Simulation summary

NiO in R-3m, no. 166 by r²SCAN -> net spin moment 0.00 μB/atom
NiAs-type MnSe in P63/mmc, -1% biaxial strain in the (0001) plane by LDA -> net spin moment 0.00 μB/atom
BaTi2Sb2S in P4/mmm by LDA -> net spin moment 0.00 μB/atom
Mn2NF in R-3m by GGA-PBEsol (remark: not the ground state) -> net spin moment 0.96 μB/atom
ScMn2Co5B2 in P4/mbm by GGA-PBE -> net spin moment 0.86 μB/atom
Mn3TeO6 in R-3, no. 148 by HSE06 (remark: not the ground state) -> net spin moment 1.50 μB/atom
TiNbO4 in P-4m2, at 6 GPa by PW91 -> net spin moment 0.15 μB/atom
Fe3TiN in Pm-3m, no. 221 by optB88-vdW -> net spin moment 0.32 μB/atom
VSeTe in P-6m2, no. 187 by GGA-PBEsol -> net spin moment 0.25 μB/atom
In4V3Hf2 in P63/mcm, no. 193 by GGA-PBE -> net spin moment 0.00 μB/atom
calcite-type CoCO3 by HSEsol -> net spin moment 0.00 μB/atom
NiCoF4 in Cmmm, no. 65, +3.6% biaxial strain in the (001) plane by mBJ -> net spin moment 0.17 μB/atom
Cr3ZrN4 in Cmmm, no. 65, at 9 GPa by GGA-PBE -> net spin moment 0.99 μB/atom
FeCo in Cm, no. 8, +0.8% uniaxial strain along [100] by LDA -> net spin moment 2.21 μB/atom [lab value: unstrained FeCo (phase not stated): saturation moment per atom = 2.4 μB (293 K)]
ordered MoVS3.5Se0.5 in Pm, no. 6, -3% uniaxial strain along [001] by r2SCAN+rVV10 -> net spin moment 0.15 μB/atom
Mn3O4 in Fdd2, no. 43, -0.8% uniaxial strain along [001] by optB88-vdW -> net spin moment 0.00 μB/atom [lab value: unstrained Mn3O4 (spinel): saturation moment per atom = 0.264 μB]
Al3NiGd in I4mm, no. 107 by PW91 -> net spin moment 1.43 μB/atom
MnTiLa2O6 in P4/mmm, no. 123 by PBE+U -> net spin moment 0.42 μB/atom
Co9Pt2Mn in P-3m1, no. 164 by GGA-PBEsol -> net spin moment 1.45 μB/atom
Cr2PI in Pmn21, no. 31, -1% uniaxial strain along [001] by LDA -> net spin moment 0.00 μB/atom
Pd6FeMn in P4/mmm, no. 123 by GGA-PBEsol -> net spin moment 1.09 μB/atom
RhPtCu2 in P4/mmm, on the lattice of RhPtAl2 by GGA-PBEsol -> net spin moment 0.25 μB/atom
MnCrCdO4 in C2/c, no. 15, +5.4% shear strain between [100] and [010] by GGA-PBEsol -> net spin moment 0.00 μB/atom
SnEuN2 in P3m1, no. 156, +0.8% biaxial strain in the (0001) plane by GGA-PBE -> net spin moment 1.65 μB/atom
Mn3LaB4O12 in R32, no. 155 by PBE+U -> net spin moment 0.60 μB/atom
FeBiCl in Pmn21 by GGA-PBE -> net spin moment 0.81 μB/atom
FePS3 in C2/m, no. 12, +1.2% biaxial strain in the (001) plane by rev-vdW-DF2 (remark: not the ground state) -> net spin moment 0.00 μB/atom
MoTiPb2O6 in Fm-3m, no. 225, on the lattice of Ba2TiMoO6 by r²SCAN (remark: doubtful) -> net spin moment 0.20 μB/atom
CuCo in Pm-3m, no. 221 by SCAN -> net spin moment 0.90 μB/atom
cubic FeKRb2F6 by revPBE -> net spin moment 0.50 μB/atom
NiAgMn6 in P4/mmm, no. 123 by r²SCAN (remark: doubtful) -> net spin moment 1.66 μB/atom
Mn3Co3Al2N2 in Pmmm, on the lattice of Mn3Co3Ga2N2 by GGA-PBEsol -> net spin moment 0.15 μB/atom